First-principles data

According to RPBE//rev-vdW-DF2, Si-precovered Rh(211) (20.6 Si per nm²) with adsorbed SiH (1.07 nm² cell) (remark: the same calculation in rev-vdW-DF2 missed its lab check on clean surfaces; the surface itself rearranges; the layer rearranges into a lower form than its reference; the layer has a lower arrangement that the search missed) has a formation energy (against SiH4(g) and H2(g)) of -0.24 eV and a change in adsorption energy from the clean surface (positive if weaker) of 1.94 eV. According to rev-vdW-DF2, CH2CCHCCH2 on Al-terminated θ-CuAl2(001) (remark: this method missed its lab check) has a formation energy (against CH4(g) and H2(g)) of 5.14 eV. At the rev-vdW-DF2 level, CHC(C)O adsorbed on Mo(110) (remark: this method missed its lab check) shows a formation energy (against CH4(g), H2O(g) and H2(g)) of 2.91 eV. At the DD-PBE0 level, O_i defect in amorphous In-Ga-Zn oxide, cation ratio In:Ga:Zn = 10:1:1 (at a site where it rests at charge 0 as a peroxide ion, with O bonded to Zn at 2.00 Å, In at 2.14 Å, and O bonded to In at 2.17 Å, In at 2.41 Å, Fermi level at the conduction band minimum, against ½O2) (remark: a learned potential made the glass; not checked against measurements, and a related check on crystals missed; one site in one model) shows a formation energy (charge 0) of 0.72 eV and a formation energy (charge -2) of -1.05 eV. At the HSE06 level, F on O's site in amorphous In-Ga-Zn oxide (In:Ga:Zn = 1:3:6) (at an O site originally bonded to Ga at 1.82 Å, Ga at 1.90 Å, Zn at 2.02 Å, Fermi level at the conduction band minimum, against ½F2 and ½O2) (remark: a learned potential made the glass; not checked against measurements; one site in one model; a lower form of another sort isn't counted) shows a formation energy (charge -1) of 0.28 eV. At the HISS level, interstitial Cl in amorphous In-Ga-Zn oxide (In:Ga:Zn = 2:1:1) (at a site where it rests at charge -1 as a chloride ion, with Cl bonded to Zn at 2.31 Å, In at 2.71 Å, In at 2.88 Å, In at 2.98 Å, Fermi level at the conduction band minimum, against ½Cl2) (remark: a learned potential made the glass; not checked against measurements; one site in one model) shows a formation energy (charge -1) of -2.03 eV. At the r²SCAN level, interstitial F in amorphous In-Ga-Zn oxide (In:Ga:Zn = 1:1:2) (at a site where it rests at charge -1 as a fluoride ion, with F bonded to Ga at 1.95 Å, In at 2.38 Å, In at 2.39 Å, Fermi level at the conduction band minimum, against ½F2) (remark: a learned potential made the glass; not checked against measurements; one site in one model) shows a formation energy (charge -1) of -3.15 eV. At the rev-vdW-DF2 level, c-[CH2CH2CHCHCH] adsorbed on Al3Ti(110) with Al termination (remark: this method missed its lab check) shows a formation energy (against CH4(g) and H2(g)) of 4.65 eV. At the r²SCAN level, N_O in amorphous In-Ga-Zn-O (In:Ga:Zn = 1:4:1) (at an O site originally bonded to Ga at 1.85 Å, Ga at 1.90 Å, Ga at 2.13 Å, Zn at 2.20 Å, Fermi level at the conduction band minimum, against ½N2 and ½O2) (remark: a learned potential made the glass; not checked against measurements, and a related check on crystals missed; one site in one model) shows a formation energy (charge -1) of 3.86 eV. According to r²SCAN+rVV10//rev-vdW-DF2, SiCl2SiCl3* on Si-terminated tetragonal MoSi2(112) with O* preadsorbed at 9.7 nm⁻² (1.24 nm² cell) (remark: the same calculation in rev-vdW-DF2 missed its lab check on clean surfaces; the surface itself rearranges; the layer rearranges into a lower form than its reference; the layer has a lower arrangement that the search missed; the search may have missed a lower arrangement of the layer; may include a further rebuilding of the surface) has a formation energy (against HCl(g), SiH4(g) and H2(g)) of -5.33 eV and a change in adsorption energy from the clean surface (positive if weaker) of 0.19 eV. At the HISS level, amorphous InGaZnO4 with one added water molecule (intact or forming two hydroxyl groups) (at a site beside a void where it rests at charge 0 as two hydroxyls, with O bonded to Zn at 1.92 Å, In at 2.11 Å, Zn at 2.24 Å, and O bonded to Ga at 1.96 Å, Zn at 2.17 Å, Ga at 2.20 Å, Fermi level at the conduction band minimum, against water vapour) (remark: a learned potential made the glass; not checked against measurements, and a related check on crystals missed; without dispersion; one site in one model) shows a formation energy (charge 0) of -1.07 eV. At the HSE06 (relaxed in HSE06) level, Cl_i defect in amorphous In-Ga-Zn oxide, cation ratio In:Ga:Zn = 5:1:6 (at a site where it rests at charge -1 as a chloride ion, with Cl bonded to Zn at 2.44 Å, Zn at 2.49 Å, In at 2.63 Å, In at 2.68 Å, Fermi level at the conduction band minimum, against ½Cl2) (remark: a learned potential made the glass; not checked against measurements; one site in one model) shows a formation energy (charge -1) of 0.30 eV. At the r²SCAN level, interstitial Cl in amorphous Ga-Zn oxide (Ga:Zn = 1:1) (at a site where it rests at charge -1 as a chloride ion, with Cl bonded to Zn at 2.26 Å, Zn at 2.38 Å, Ga at 2.67 Å, Fermi level at the conduction band minimum, against ½Cl2) (remark: a learned potential made the glass; not checked against measurements; one site in one model) shows a formation energy (charge -1) of -0.92 eV. At the optB88-vdW//rev-vdW-DF2 level, CH2CHC_ads on ruthenium (0001) (remark: the same calculation in rev-vdW-DF2 missed its lab check) shows a formation energy (against CH4(g) and H2(g)) of 2.32 eV. At the HSE06 level, an O vacancy capturing one H in amorphous In-Zn-O (In:Zn = 1:3) (mean over 3 sites with 4 Zn around the site, Fermi level at the conduction band minimum, against ½O2 and ½H2) (remark: a learned potential made the glass; not checked against measurements; some of its traps are shallow in r2SCAN, and may ionise in a larger cell) shows a formation energy (charge -1) of 4.76 eV. At the r²SCAN level, F-doped amorphous Ga-Zn-O (one F_O, Ga:Zn = 1:5) (at an O site originally bonded to Zn at 1.93 Å, Zn at 1.95 Å, Zn at 1.95 Å, Zn at 2.02 Å, Fermi level at the conduction band minimum, against ½F2 and ½O2) (remark: a learned potential made the glass; not checked against measurements; one site in one model; the ion has left its site, so it's more like an interstitial near a neutral vacancy) shows a formation energy (charge -1) of 0.38 eV.